## O-doped (10$\bar{1}$2)[1$\bar{2}$10] symmetric tilt GB in hcp Ti, one segregated atom for every 0.81 nm² of boundary
RPBE results
remark: the same calculation in r2SCAN missed its lab check
segregation energy from an interstitial site in bulk Ti (negative if bound) (most stable site): -0.09 eV